At the ωB97X-D3(BJ) level, gaseous GeH2(NHMe2)⁺ (doublet, cation of: (dimethylamine)dihydridogermanium) shows a zero-point energy correction of 3.037 eV.
At the PBEsol + Landauer transport level, C at the Σ3 (111)[1-10] STGB in bcc W (interstitial, 5.75 solute atoms/nm²) (remark: the same calculation in r2SCAN missed its lab check on pure metals' clean boundaries; the functionals differ widely on the added resistance; may not be converged) shows an increase in resistance-area product over the clean boundary of 0.34 fΩ m², a specific resistance (resistance × area) of 1.75 fΩ m², a mean electron reflectance of 61.9 % and an area-normalised Landauer conductance, G/A of 0.3540 ×10¹⁵ S/m².
According to detailed balance with unit sticking on rev-vdW-DF2, SiH3CH3 adsorbed on the Si-terminated NiSi2(111) surface (remark: this method missed its lab check on binding energies) has a log10 k_des(200 °C) in s⁻¹ of 12.3, a log10 k_des(300 °C) in s⁻¹ of 12.6 and a log10 k_des(400 °C) in s⁻¹ of 12.8.
According to RPBE//rev-vdW-DF2, the reaction RuH(PF3)4* → RuH(PF3)3* + PF3* on Ru/Si-terminated CsCl-type RuSi(110) (remark: this method puts whole depositions too far uphill) has a reaction energy relative to isolated adsorbed species, without coadsorbate interactions of -2.27 eV.